Calculated properties

With rev-vdW-DF2//r2SCAN+rVV10, we obtain for the etch step (*O)SiF3 + HBr(g) → *OH + SiBrF3(g) (HBr breaking the last Si-O back bond; once the site has reacted with 2 HF) on a-SiO2 surface with OH coverage of 4.1 nm⁻² (reaction site: Si, initial bonds to F: 1.56, 1.57 and 1.57 Å, to O: 1.60 Å, bond broken: 1.60 Å, cell area: 1.45 nm²) (remark: r2SCAN+rVV10 missed its lab check on barriers; a lower path may exist; one patch of a glass that a learned potential made; one site of one small amorphous model; the surface is metastable, as it has a lower form) an E(TS) − E(adsorbed reactants) of 1.18 eV, a relative TS energy (separated reactants = 0) of 0.82 eV and a reverse barrier from the adsorbed products of 0.68 eV. Calculations on the reaction EtOH → C2H5O* + H* (by C-H scission; EtOH = ethanol) on Ru(0001) (clean surface) (1.01 nm² of surface per supercell) with optB88-vdW//r2SCAN+rVV10 (remark: r2SCAN+rVV10 missed its lab check on barriers) yield an ETS − EIS, with the adsorbed state as initial state (IS) of 0.70 eV and an ETS − E(separated reactants) of -0.15 eV. Calculations on the etch step (*N)2(*NH)Si(CH3) + H2O(g) → (*N)2Si(CH3)(OH)···*NH2 (H2O adding across the Si-N back bond (to *NH)) on β-Si3N4(0001) with a mixed termination of 6.0 NH2 nm⁻² and 6.0 NH nm⁻² (simulation box with 1.50 nm² in-plane area) with HSE06-D3(BJ)//r2SCAN+rVV10 with a ωB97M-V cluster correction (remark: r2SCAN+rVV10 missed its lab check on barriers) yield an E(TS) − E(adsorbed reactants) of 2.25 eV, a relative TS energy (separated reactants = 0) of 1.77 eV and an activation energy of the reverse reaction of 0.61 eV. With rev-vdW-DF2//r2SCAN+rVV10, we obtain for the reaction SiMe2(NMe2)2 → SiMe2(NMe2)* + NMe2* (SiMe2(NMe2)2 = bis(dimethylamino)dimethylsilane) on bare TiN(100) slab (1.16 nm² of surface per supercell) (remark: r2SCAN+rVV10 missed its lab check on barriers) an ETS − EIS, with the adsorbed state as initial state (IS) of 0.99 eV and an ETS − E(separated reactants) of -0.18 eV. With HSE06-D3(BJ)//r2SCAN+rVV10, we obtain for the etch step Cl2(g) → Cl (held as an anion, near the surface but with no covalent bond to it) + Cl (on 1 S) (Cl2 breaking its Cl-Cl bond) on monolayer WS2 (1.39 nm² cell) (remark: not checked against measurements) a forward activation barrier starting from the adsorbed reactant of 1.65 eV, a transition-state energy vs. reactants at infinite separation of 1.33 eV, an Ea,rev of 0.15 eV and an overall barrier height, max(Ej − Ei) for state j after state i of 1.65 eV. With rev-vdW-DF2//r2SCAN+rVV10, we obtain for the reaction RuCp2 → C10H9Ru* + H* (by C-H scission; RuCp2 = bis(cyclopentadienyl)ruthenium) on bare Mo(110) (1.12 nm² cell) (remark: r2SCAN+rVV10 missed its lab check on barriers; crowded by its periodic images; the adsorbed molecule has a nearly broken bond) an ETS − EIS, with the adsorbed state as initial state (IS) of 0.61 eV. Calculations on the reaction MoOCl4 → MoOCl3* + Cl* (with one of the surface's O pulled off it and onto the Mo) on a-Ta2O5 with a surface OH coverage of 4.7 per nm² (1.27 nm² of surface per supercell) with HSE06-D3(BJ)//r2SCAN+rVV10 (remark: r2SCAN+rVV10 missed its lab check on barriers; a lower path may exist; includes a surface proton's move; one patch of a glass that a learned potential made; the slab has a lower form) yield an ETS − EIS, with the adsorbed state as initial state (IS) of 0.32 eV. Calculations on the reaction SiHCl3(g) → SiHCl2* + Cl* (dissociative adsorption; SiHCl2 goes to the Ge atom and Cl to the Si atom) at two bonded surface atoms (bare Si and bare Ge) on otherwise H-passivated Si(110) surface (slab model with a 1.25 nm² lateral cell) with HSE06-D3(BJ)//r2SCAN+rVV10 (remark: r2SCAN+rVV10 missed its lab check on barriers) yield a surface reaction barrier from the adsorbed reactant, E_act of 0.29 eV, a saddle-point energy relative to the separated reactants of -0.24 eV, a reverse reaction barrier of 2.09 eV and an overall kinetic barrier (largest cumulative energy climb between any state and a later one) of 0.29 eV. Calculations on the reaction PH3(g) → PH2* + H* (dissociative adsorption) at the two atoms of one dimer (bare As and bare As) on clean GaAs(001)-β2(2×4) (the dimer is a top one, 2.55 nm² cell) with rev-vdW-DF2//r2SCAN+rVV10 (remark: r2SCAN+rVV10 missed its lab check on barriers) yield a surface reaction barrier from the adsorbed reactant, E_act of 1.42 eV, a saddle-point energy relative to the separated reactants of 0.80 eV and a reverse barrier height with respect to an intermediate of 1.03 eV. Calculations on the etch step *CoCl2 + *Cl → CoCl3(g) (the Co is an adatom, and takes Cl from the terrace) on Co(0001) with a terrace Cl density of 7.1 per nm² (periodic surface cell, 0.84 nm² in area) with rev-vdW-DF2//r2SCAN+rVV10 (remark: not checked against measurements) yield an activation energy from the initial state of 0.19 eV and a reverse barrier from the adsorbed products of 0.22 eV. With r2SCAN+rVV10, we obtain for the reaction In (adatom) + Si (top layer) → In (top layer) + Si (adatom) (an adatom's exchange into the top layer) on clean strained Si(001)-(2×1), ε∥ = −3.0% (slab model with a 2.22 nm² lateral cell) (remark: not checked against measurements) an activation barrier of 1.82 eV, a reverse reaction barrier of 0.65 eV and an overall kinetic barrier (largest cumulative energy climb between any state and a later one) of 1.82 eV. Calculations on the etch step HBr(g) → Br (on 3 Y) + H (on 1 O) (HBr splitting its H-Br bond, starting over Y and O) on bare C-type (bixbyite) Y2O3(111) (simulation box with 1.94 nm² in-plane area) with r2SCAN+rVV10 (remark: not checked against measurements; no saddle was found) yield an activation energy relative to the start of the reaction path of 0.00 eV.